Calculated properties

the aqueous cleavage of the Si-H bond of SiH2(GeH3)-H (a cluster model of SiGe) by HF, 3 further explicit waters, etchant at 1 mol/L, associative path by ωB97M-V/C-PCM//B3LYP-D4 (remark: this method missed its lab check) → Gibbs energy change ΔG for forming the prereaction complex from the separated reactants at 25 °C 37.3 kJ mol⁻¹, Gibbs free energy of the intermediate (adduct) relative to the separated reactants at 25 °C 87.2 kJ mol⁻¹, free energy of the second transition state (Si–H bond breaking and hydrogen transfer) with respect to the isolated reactants at 25 °C 94.1 kJ mol⁻¹, ΔG of the product complex vs. separated reactants (25 °C) -37.3 kJ mol⁻¹
the aqueous cleavage of the Si-N bond of SiH2(NH2)-NHSiH3 (a cluster model of hydrogen-rich nitride or polysilazane) by HF, 3 further explicit waters, etchant at 1 mol/L, associative path by DLPNO-CCSD(T)/CBS//B3LYP-D4 plus ωB97M-V/SMD solvation (remark: this method missed its lab check) → Gibbs energy change ΔG for forming the prereaction complex from the separated reactants at 25 °C 14.9 kJ mol⁻¹, G(TS1) − G(separated reactants) for Si–F formation at 25 °C 22.0 kJ mol⁻¹, G_rel of the 1st intermediate (adduct, T = 25 °C, referenced to separated reactants) -42.1 kJ mol⁻¹, ΔG(TS2) vs. separated reactants (Si–O formation, 2 H transfers, 25 °C) 28.6 kJ mol⁻¹, relative Gibbs energy of the adduct INT2 (25 °C, separated reactants as zero) -41.8 kJ mol⁻¹, ΔG of the product complex vs. separated reactants (25 °C) -69.2 kJ mol⁻¹
the aqueous cleavage of the Hf-O bond of Hf(OH)3-OTi(OH)3 (a cluster model of doped or mixed HfO2) by F⁻, 3 further explicit waters, etchant at 1 mol/L, a path on which the metal first binds the new group by ωB97M-V/C-PCM//B3LYP-D4 (remark: this method missed its lab check; includes the metal's uptake of water; the metal may hold too few waters; forms with a further bridge, which can be much lower, were left out) → Gibbs energy change ΔG for forming the prereaction complex from the separated reactants at 25 °C -92.9 kJ mol⁻¹, G(TS1) − G(separated reactants) for Hf–F formation at 25 °C -31.4 kJ mol⁻¹, ΔG of the first intermediate (bond unbroken, new non-aqua ligand on the metal) vs. separated reactants at 25 °C -123.6 kJ mol⁻¹, ΔG of TS2 vs. separated reactants (H transfer, 25 °C) -59.6 kJ mol⁻¹, Gibbs free energy of the second intermediate (bond intact, new non-water ligand on the metal) relative to the separated reactants at 25 °C -92.3 kJ mol⁻¹, ΔG(separated reactants → Hf-O cleavage TS3) at 25 °C -49.5 kJ mol⁻¹
the aqueous cleavage of the Si-O bond of Si(OSiH3)(OH)2-OSiH3 (a cluster model of SiO2) by H2PO4⁻, 3 further explicit waters, etchant at 1 mol/L, associative path by ωB97M-V/C-PCM//B3LYP-D4 (remark: this method missed its lab check) → Gibbs energy change ΔG for forming the prereaction complex from the separated reactants at 25 °C 8.5 kJ mol⁻¹, G(TS1) − G(separated reactants) for Si–O formation at 25 °C 35.6 kJ mol⁻¹, Gibbs free energy of the intermediate (adduct) relative to the separated reactants at 25 °C 26.0 kJ mol⁻¹, ΔG(separated reactants → TS2) for Si–O bond cleavage with transfer of hydrogen at 25 °C 50.4 kJ mol⁻¹, ΔG of the product complex vs. separated reactants (25 °C) 8.6 kJ mol⁻¹
the aqueous cleavage of the Ge-H bond of GeH(GeH3)2-H (a cluster model of germanium) by water (helped by NH3), 3 further explicit waters, etchant at 1 mol/L, direct path with no adduct by PBE0-D3(BJ)/SMD//B3LYP-D4 (remark: this method missed its lab check) → Gibbs energy change ΔG for forming the prereaction complex from the separated reactants at 25 °C 24.6 kJ mol⁻¹, ΔG(separated reactants → TS) at 25 °C for Ge–H rupture accompanied by Ge–O formation and H transfer 137.4 kJ mol⁻¹, ΔG of the product complex vs. separated reactants (25 °C) 29.1 kJ mol⁻¹
the aqueous cleavage of the Si-Sb bond of SiH2(OH)-SbH2 (a cluster model of antimony-doped silicon) by HF, 3 further explicit waters, etchant at 1 mol/L, associative path by DLPNO-CCSD(T)/CBS//B3LYP-D4 plus ωB97M-V/SMD solvation (remark: this method missed its lab check) → Gibbs energy change ΔG for forming the prereaction complex from the separated reactants at 25 °C 24.7 kJ mol⁻¹, Gibbs free energy of the first transition state (Si-F bond formation and 2 H transfers) relative to the separated reactants at 25 °C 70.6 kJ mol⁻¹, G_rel of the 1st intermediate (adduct, T = 25 °C, referenced to separated reactants) 53.9 kJ mol⁻¹, second-intermediate free energy referenced to the free reactants (bond broken, entering group bonded to the centre, 25 °C) 32.8 kJ mol⁻¹, ΔG of the product complex vs. separated reactants (25 °C) -69.5 kJ mol⁻¹
the aqueous cleavage of the Si-O bond of Si(OSiH3)3-OSiH3 (a cluster model of SiO2) by water, 3 further explicit waters, in pure water, associative path by LC-ωPBE-D3(BJ)/SMD//B3LYP-D4 (remark: this method missed its lab check) → Gibbs energy change ΔG for forming the prereaction complex from the separated reactants at 25 °C 30.0 kJ mol⁻¹, G_rel of the 1st intermediate (adduct, T = 25 °C, referenced to separated reactants) 63.2 kJ mol⁻¹, relative Gibbs energy of the adduct INT2 (25 °C, separated reactants as zero) 86.8 kJ mol⁻¹, ΔG of the product complex vs. separated reactants (25 °C) 29.9 kJ mol⁻¹
H3O⁺-assisted cleavage of the Si–N bond of Si(NHSiH3)2(NH2)-NHSiH3 (a Si3N4 model cluster) by HF in water, reactants plus 3 explicit H2O, preformed etchant complex conc. 1 M, associative mechanism by LC-ωPBE-D3(BJ)/SMD//B3LYP-D4 (remark: this method missed its lab check) → Gibbs energy change ΔG for forming the prereaction complex from the separated reactants at 25 °C -27.1 kJ mol⁻¹, Gibbs free energy of the first transition state (Si-F bond formation and 3 H transfers) relative to the separated reactants at 25 °C -4.9 kJ mol⁻¹, G_rel of the 1st intermediate (adduct, T = 25 °C, referenced to separated reactants) -52.6 kJ mol⁻¹, relative Gibbs energy of the adduct INT2 (25 °C, separated reactants as zero) -75.6 kJ mol⁻¹, ΔG(separated reactants → Si-N cleavage TS3) at 25 °C -41.0 kJ mol⁻¹, ΔG of the product complex vs. separated reactants (25 °C) -103.1 kJ mol⁻¹
the aqueous cleavage of the Hf-O bond of Hf(OH)3-OZr(OH)3 (a cluster model of doped or mixed HfO2) by F⁻, 3 further explicit waters, etchant at 1 mol/L, a path on which the metal first binds the new group by LC-ωPBE-D3(BJ)/SMD//B3LYP-D4 (remark: this method missed its lab check; includes the metal's uptake of water; the metal may hold too few waters; forms with a further bridge, which can be much lower, were left out) → Gibbs energy change ΔG for forming the prereaction complex from the separated reactants at 25 °C -21.1 kJ mol⁻¹, G(TS1) − G(separated reactants) for Hf–F formation at 25 °C -7.5 kJ mol⁻¹, ΔG of the first intermediate (bond unbroken, new non-aqua ligand on the metal) vs. separated reactants at 25 °C -87.6 kJ mol⁻¹, G_rel of the 2nd TS (2 H transfers, T = 25 °C, zero at isolated reactants) -50.8 kJ mol⁻¹, Gibbs free energy of the second intermediate (bond intact, new non-water ligand on the metal) relative to the separated reactants at 25 °C -88.4 kJ mol⁻¹, ΔG(separated reactants → Hf-O cleavage TS3) at 25 °C -28.7 kJ mol⁻¹
Hf-O bond breaking by HBr(aq) in HfO2 modeled as a Hf(OH)3-OHf(OH)3 cluster, via initial addition of the incoming ligand to the metal, 1 M etchant as a preformed complex, 3 added explicit waters by LC-ωPBE-D3(BJ)/SMD//B3LYP-D4 (remark: this method missed its lab check; includes the metal's uptake of water; the metal may hold too few waters; forms with a further bridge, which can be much lower, were left out) → Gibbs energy change ΔG for forming the prereaction complex from the separated reactants at 25 °C -110.1 kJ mol⁻¹, G(TS1) − G(separated reactants) for Hf–Br formation at 25 °C -86.4 kJ mol⁻¹, ΔG(INT) relative to isolated reactants (bond unbroken, new metal-bound group other than H₂O, T = 25 °C) -133.2 kJ mol⁻¹, free energy of the second transition state (Hf–O bond breaking) relative to the isolated reactants at 25 °C -75.5 kJ mol⁻¹, ΔG of the product complex vs. separated reactants (25 °C) -94.2 kJ mol⁻¹
aqueous oxidation of the Si-H bond of Si(OSiH3)3-H (a cluster model of silicon's native oxide) by peracetic acid, explicit solvation by 3 extra waters, 1 molar etchant, oxidation in more than one elementary step by ωB97M-V/C-PCM//B3LYP-D4 (remark: this method missed its lab check) → Gibbs energy change ΔG for forming the prereaction complex from the separated reactants at 25 °C 35.2 kJ mol⁻¹, Gibbs free energy of the intermediate (adduct) relative to the separated reactants at 25 °C 86.4 kJ mol⁻¹, Gibbs free energy of TS2 (H–O formation, Si–H and O–O cleavage, H transfer) relative to the separated reactants at 25 °C 121.6 kJ mol⁻¹, ΔG of the product complex vs. separated reactants (25 °C) -423.6 kJ mol⁻¹
Si-H bond cleavage in SiH(GeH3)F-H (a cluster model of SiGe) by F⁻ in aqueous solution, 3 extra explicit H2O, [etchant] = 1 M, associative pathway by ωB97M-V/SMD//B3LYP-D4 (remark: this method missed its lab check) → Gibbs energy change ΔG for forming the prereaction complex from the separated reactants at 25 °C 40.2 kJ mol⁻¹, Gibbs free energy of the intermediate (adduct) relative to the separated reactants at 25 °C -0.7 kJ mol⁻¹, Gibbs energy of the second transition state relative to the separated reactants (Si-O forms, Si-H breaks and 2 H transfers, 25 °C) 94.8 kJ/mol, ΔG of the product complex vs. separated reactants (25 °C) -84.9 kJ mol⁻¹
Zr-O bond breaking by H3PO4(aq) in ZrO2 modeled as a ZrF3-OZr(OH)3 cluster, extra explicit waters: 3, etchant: 1 M, path: new group binds to the metal first by r²SCAN-D4/SMD//B3LYP-D4 (remark: this method missed its lab check; includes the metal's uptake of water; the metal may hold too few waters; forms with a further bridge, which can be much lower, were left out) → Gibbs energy change ΔG for forming the prereaction complex from the separated reactants at 25 °C -94.1 kJ mol⁻¹, G(TS1) − G(separated reactants) for Zr–O formation at 25 °C -76.1 kJ mol⁻¹, ΔG of the first intermediate (bond unbroken, new non-aqua ligand on the metal) vs. separated reactants at 25 °C -130.4 kJ mol⁻¹, G_rel of the 2nd TS (2 H transfers, T = 25 °C, zero at isolated reactants) -97.8 kJ mol⁻¹, Gibbs free energy of the second intermediate (bond intact, new non-water ligand on the metal) relative to the separated reactants at 25 °C -128.9 kJ mol⁻¹, ΔG(isolated reactants → TS3) at 25 °C with the Zr-O bond forming in TS3 -97.9 kJ mol⁻¹
neutral aqueous hydrolysis of GaCl2(H2O)–SbH2 (a cluster mimicking GaSb) at the Ga–Sb bond, hydrolysis pathway, in pure water, 3 extra water molecules treated explicitly by ωB97M-V/SMD//B3LYP-D4 (remark: this method missed its lab check; includes the metal's uptake of water; the metal may hold too few waters) → Gibbs energy change ΔG for forming the prereaction complex from the separated reactants at 25 °C -2.8 kJ mol⁻¹, ΔG‡ of the first step (H transfer) measured from the separated reactants at 25 °C 93.3 kJ mol⁻¹, G_INT − ΣG(isolated reactants) at 25 °C for the intact-bond intermediate with nothing new on the metal apart from water 58.3 kJ mol⁻¹, free energy of the second transition state (Ga–Sb bond breaking) relative to the isolated reactants at 25 °C 68.2 kJ mol⁻¹, ΔG of the product complex vs. separated reactants (25 °C) 11.9 kJ mol⁻¹
Si–N scission reaction between F⁻ and a water-solvated silicon nitride cluster (Si(NH2)(OH)2-NH2), 3 extra explicit H2O, [etchant] = 1 M, associative pathway by ωB97M-V/SMD//B3LYP-D4 (remark: this method missed its lab check) → Gibbs energy change ΔG for forming the prereaction complex from the separated reactants at 25 °C 21.1 kJ mol⁻¹, G(TS1) − G(separated reactants) for Si–F formation at 25 °C 58.7 kJ mol⁻¹, G_rel of the 1st intermediate (adduct, T = 25 °C, referenced to separated reactants) 36.6 kJ mol⁻¹, ΔG of TS2 vs. separated reactants (H transfer, 25 °C) 48.7 kJ mol⁻¹, relative Gibbs energy of the adduct INT2 (25 °C, separated reactants as zero) 32.6 kJ mol⁻¹, relative free energy ΔG of the adduct INT3 at 25 °C with the separated reactants as reference 26.9 kJ mol⁻¹
the aqueous cleavage of the Si-O bond of Si(OH)-O at a bridgehead of the cage Si(OSiH2O)3SiH (a cluster model of SiO2) by water, 3 further explicit waters, in pure water, associative path by ωB97M-V/SMD//B3LYP-D4 (remark: this method missed its lab check) → Gibbs energy change ΔG for forming the prereaction complex from the separated reactants at 25 °C 17.7 kJ mol⁻¹, G(TS1) − G(separated reactants) for Si–O formation at 25 °C 50.7 kJ mol⁻¹, Gibbs free energy of the intermediate (adduct) relative to the separated reactants at 25 °C 48.4 kJ mol⁻¹, G(TS2) − ΣG(isolated reactants) for Si–O bond breaking with 3 H transfers at 25 °C 93.5 kJ mol⁻¹, ΔG of the product complex vs. separated reactants (25 °C) 16.3 kJ mol⁻¹